Crystal, Symmetry, System, Method, Remark, Fermi contact term of the ¹¹⁹Sn hyperfine interaction [MHz], A_dip(¹¹⁹Sn) (A∥ = A_iso + 2A_dip) [MHz]
rutile SnO2, P42/mnm, "W on Sn's site, charge +1, spin 1/2, about D2h symmetry, nucleus: Sn with 6 O at 2.05 to 2.10 Å, 3.22 Å from the atom with the most spin, mean of 2 alike", PBEsol on HSE06 geometries, sensitive to the k-mesh; the isotropic part lacks core polarization, -2020, -18.4